Calculated properties

a-Si3N4 carrying 4.3 F and 4.3 NH per square nanometre, F atom (in F5W; bonded to W; one of 5 alike) of reacted WF6 (split into F5W (on N) and F (on Si)), areal coverage of 0.86 per square nanometer by r2SCAN on r2SCAN+rVV10 geometries (remark: one small patch, and a learned potential made the glass; the surface is metastable, as it has a lower form; other products may be lower) => ground-state QTAIM charge of F -0.57 e, peak-to-peak variation of the initial-state fluorine 1s shift among like atoms 0.92 eV
low-cristobalite SiO2(101) (NH2 coverage: 4.9 nm⁻²), band of the free N-H stretch of weakly hydrogen-bonded NH2 bonded to Hf and Si (one mode per cell) at the reacting site after the step N-H* + HfCl4 → N-HfCl3* + HCl, in-plane cell area of 1.6 nm² by PBEsol (remark: not checked against measurements; one of several forms of this termination; the product may have lower forms; rough, from few k-points) => in-plane infrared intensity I_x + I_y per cell 36 km/mol
ordered Hf0.5Zr0.5O2 (Pc, no. 7), Mg substitutional on Hf complexed with a Ti substitutional on Hf (Mg_Hf–Ti_Hf), polar orthorhombic phase, Hf and Zr in alternate (001) planes, charge -2, atom: Mg with 7 O at 2.05 to 2.52 Å, part of the defect by r2SCAN => Mg Bader charge q (ground state) 1.71 e
Mo(110) with no preadsorbed species, band of the symmetric C-H stretch of CH3 bonded to three Mo (one mode per cell) at the reacting site after the step AlMe3 → AlMe2* + Me*, in-plane cell area of 1.1 nm² by r2SCAN+rVV10 (remark: such values missed their lab check in r2SCAN+rVV10; the product may have lower forms) => harmonic frequency 2748 1/cm, Morse-corrected vibrational frequency 2604 1/cm, ν̃_harm with H replaced by ²H 1978 1/cm
vanadium aluminium carbide (P63/mmc, no. 194), vacancy-assisted Be migration, substitutional on the Al site, paired with V_Al by r2SCAN (remark: this method missed its lab check; diffusion in real samples may be far faster) => Q with thermal equilibrium vacancies (relative to bulk Al) 3.93 eV
bare monoclinic HfO2(001), ordered monolayer of the carboxylic acid C12H24O3 (R-COOH → RCOO* + H*, R = 11-hydroxyundecyl, H* on a surface anion), 3.79 molecules per nm², 1 per cell by r2SCAN+rVV10 on rev-vdW-DF2 geometries (remark: not checked against measurements; the surface may rebuild to a lower form; includes a rearrangement of the surface) => SAM formation energy per molecule vs the unfunctionalized surface and gas-phase precursor (negative if exothermic) -3.66 eV
amorphous In-Ga oxide (In:Ga = 1:2), O atom (bonded to 1 In and 2 Ga; to 3 Ga without the defect; 3.89 Å from the defect) at an O vacancy (charge 0; the missing O was bonded to 2 In and 1 Ga; nearest metals Ga at 1.6 Å, In at 1.7 Å, In at 2.7 Å, In at 2.9 Å and Ga at 3.4 Å) by HSE06 on r2SCAN geometries (remark: such values missed their lab check; a learned potential made the glass; the sign means little, as η is near 1) => electric quadrupole coupling constant C_Q of the O-17 nucleus -4.07 MHz
cubic boron monophosphide, interstitial Cl atom (Cl_i), defects of charge +1 at 1 × 10²⁰ cm⁻³, no scattering by free electrons or holes by PBEsol (partly with r2SCAN force constants) + T-matrix and Boltzmann transport (remark: the same calculation in r2SCAN missed its lab check on dopants that give free carriers; from a small supercell, whose images affect the defect strongly) => κ_lat at room temperature with defect-induced IFC changes alone (defect mass set to zero) 248 W/m-K
titanium monosilicide (Pnma, no. 62), O atoms randomly occupying interstitial sites, defect-to-lattice-site ratio 12.0:100 by PBEsol (remark: a cell changed shape, which a film might not allow) => typical nearest-neighbor distance d(O–O) 3.34 Å, typical interatomic distance from oxygen to the closest silicon atom 1.71 Å, typical interatomic distance from oxygen to the closest titanium atom 1.98 Å, typical nearest-neighbor distance d(Si–Si) 2.42 Å, typical interatomic distance from silicon to the closest titanium atom 2.55 Å, typical nearest-neighbor distance d(Ti–Ti) 3.16 Å
hafnon (hafnium(IV) silicate), Cu substitutional on Hf (Cu_Hf), charge +1, spin 2, about C1 symmetry, nucleus: O with 1 Si at 1.67 Å and 1 Hf at 2.15 Å, 2.94 Å from the atom with the most spin by r2SCAN on HSE06 geometries (remark: a lower, rearranged state exists; in a test radical the isotropic part was over 25% off the all-electron value) => isotropic ¹⁷O HFCC -20.6 MHz, axial component of the ¹⁷O hyperfine tensor, (A∥ − A_iso)/2 -25.1 MHz
alpha-Al2O3 (R-3c), La on Al's site next to Y on Al's site, charge +1, spin 1/2, about C1 symmetry, nucleus: Al with 6 O at 1.84 to 1.97 Å, 1.87 Å from the atom with the most spin by PBEsol on HSE06 geometries (remark: the isotropic part lacks core polarization) => a_iso(²⁷Al) -8.13 MHz, ²⁷Al dipolar hyperfine coupling b (A_∥ = a_iso + 2b) 0.57 MHz
titanium monoaluminide (P4/mmm, no. 123), isolated [110] nanowire with a diameter of 0.93 nm, made, indices of the four-atom cell, 12 atoms per repeat, Al6Ti6 by PBEsol on rescaled r2SCAN geometries (remark: a lower magnetic state may have been missed) => Fermi-level DOS per atom 0.926 states/(eV atom)
monoclinic (P21/c) ZrO2 with Mg on 6.25% of the cation sites and W on 6.25% of the cation sites, stress-free, one quasi-random Zr28Mg2W2O64 cell by r2SCAN (remark: not checked against measurements) => direction-averaged optical permittivity 4.90
first transition state in the aqueous cleavage of the Si-O bond of Si(OSi(OH)3)2(OH)-OSi(OH)3 (a cluster model of SiO2) by H3PO4, 3 further explicit waters, etchant at 1 mol/L, associative path; at this point: Si-O forms by B3LYP-D4/C-PCM => Si(central)–O(leaving) bond length 1.640 Å, magnitude of the imaginary vibrational frequency 118 1/cm, Si-O distance (forming bond) 2.280 Å, angle of the bond being formed to the leaving-group bond 84 °
germanium (100) surface (2×1) whose dimers each carry one hydrogen atom and one OH group, with all the groups on the same side of the row, C atom (in C5H2F6O2; bonded to 3 F and C; one of 2 alike) of reacted hexafluoroacetylacetone (enol) (turned into C5H3F6O3 (with OH from the slab, on Ge)), areal coverage of 0.78 per square nanometer by r2SCAN on r2SCAN+rVV10 geometries (remark: other products may be lower) => ground-state QTAIM charge of C 1.86 e, Bader charge on core-ionised C, counting the hole's positive charge 0.92 e, core-hole-induced increase in the adsorbate's Bader electron count (overestimates CT) 0.21, peak-to-peak variation of the initial-state carbon 1s shift among like atoms 0.23 eV
near-interface H interstitial at HfO2 on GaN(0001), HfO2/GaN(000-1) (N face) interface 2, 2.4 Å into the GaN, 1 N bonded at q = +1, 3 Ga bonded at q = -1 by TASK (remark: one site in one model; its depth differs with its charge; the same calculation in HSE06 missed its lab check) => (+1/-1) charge transition level above the VBM of GaN 3.03 eV
wurtzite ZnO doped with 33.3% Mn on the cation sites, zero pressure, one Zn32Mn16O48 SQS by LDA (remark: not checked against measurements; an electronic state is unsure) => lattice constant a 3.221 Å, unit-cell dimension along the c axis 5.216 Å
monoclinic zirconium oxide, Ca substitutional on Zr complexed with an interstitial F atom (Ca_Zr–F_i), charge -3, atom: Ca with 7 O at 2.25 to 2.48 Å and 1 F at 2.47 Å, part of the defect by PBEsol ΔSCF on r2SCAN geometries (remark: such values missed their lab check, which had only other elements) => Ca 2p BE shift referenced to the calcium-on-zirconium defect with charge -2 0.21 eV
N_O near the a-HfO2/a-InGaZn4O7 interface, distance to interface 2 = 1.7 Å, in a-HfO2, Hf coordination number 3 by TASK (remark: one site in one model; shallow levels aren't counted; includes a wider rearrangement of the stack; a more oxidized form may be more stable) => stable charge state q at E_F = E_V (amorphous InGaZn4O7) 5 e, stable charge state with the Fermi level at the conduction band minimum of a-InGaZn4O7 -1 e
clean NiSi(010) (Pnma setting, b the shortest axis), S atom (bonded to H and C, and to Ni of the surface) of intact adsorbed BuSH, areal coverage of 0.89 per square nanometer by RPBE ΔSCF on r2SCAN+rVV10 geometries (remark: not checked against measurements; the thin slab distorts; the surface is metastable, as it has a lower form; at best metastable, as a reacted form is lower) => core-level S 2p3/2 binding-energy shift (relative to S bonded to H and C in gaseous BuSH, after adding the adsorbate-free surface's work function) -0.81 eV
breaking of the Si-C bond by H2O attack on Si(OH)3-CH3 (a molecular model of low-k organosilicate) in aqueous media, no-adduct direct mechanism, +1 explicit H2O, neat water by ωB97M-V/C-PCM//B3LYP-D4 (remark: this method missed its lab check; the change with temperature is unreliable) => decadic logarithm of the Eyring–Polanyi rate per bond in s⁻¹ at 80 °C in neat water -18.9, decadic logarithm of the Eyring–Polanyi rate per bond in s⁻¹ at 160 °C in neat water -14.4
amorphous mixed oxide of indium, gallium and zinc in the atomic proportions 1:3:2, O atom (bonded to 1 In, 1 Ga and 2 Zn; 3.75 Å from the defect) at an O vacancy with one H 2.6 Å away (charge -1; as H on metal; the missing O was bonded to 1 Ga and 3 Zn; the metals nearest to the vacant site are Ga at 1.5 Å, Zn at 1.7 Å, Zn at 1.8 Å, Zn at 3.0 Å and Ga at 3.3 Å) by LAK on r2SCAN geometries (remark: such values missed their lab check; a learned potential made the glass; metals trap two of the electrons, and in HSE06 such forms are almost never as stable as charge +1; the sign means little, as η is near 1) => electric quadrupole coupling constant C_Q of the O-17 nucleus -1.53 MHz
wurtzite AlN (P63mc), Fe on Al's site, net spin 4 μB at charge +1 and 5 μB at charge 0 by r2SCAN (remark: such barriers missed their lab check, and real ones can be far lower) => E_b,p (classical, CC diagram, q = 0 before capture) 0.02 eV, Marcus hole-capture barrier, q = 0 0.02 eV
bare GaN film surface, (10-10) orientation, reaction H2 → H* + H* (dissociative adsorption), A = 0.99 nm² per surface cell by transition-state theory on r2SCAN+rVV10 (remark: this method missed its lab check on barriers) => log10 of the gas-surface reaction rate in s⁻¹ per free site at a reactant gas pressure of 1 Torr and 100 °C 3.9, log10 of the gas-surface reaction rate in s⁻¹ per free site at a reactant gas pressure of 1 Torr and 200 °C 3.8, log10 of the gas-surface reaction rate in s⁻¹ per free site at a reactant gas pressure of 1 Torr and 300 °C 3.7, log10 of the gas-surface reaction rate in s⁻¹ per free site at a reactant gas pressure of 1 Torr and 400 °C 3.7